1. monoclinic ZrO₂ [#14], complex of N incorporated on the O sublattice and Ti incorporated on the Zr sublattice (N_O–Ti_Zr), charge -1, on the O site with 4 Zr at 2.15 to 2.27 Å: DFT-r2SCAN (remark: such values missed their lab check) O 1s EB(defective) − EB(pristine) in the initial-state picture for an atom 3.2 Å from the defect centre -0.15 eV, O 1s ΔBE (initial state, defective minus perfect crystal, 2-atom average at 3.4 Å from the defect center) -0.18 eV, O 1s EB(defective) − EB(pristine) in the initial-state picture for an atom 3.5 Å from the defect centre -0.16 eV, O 1s EB(defective) − EB(pristine) in the initial-state picture for an atom 3.7 Å from the defect centre -0.15 eV, O 1s EB(defective) − EB(pristine) in the initial-state picture for an atom 4.7 Å from the defect centre -0.28 eV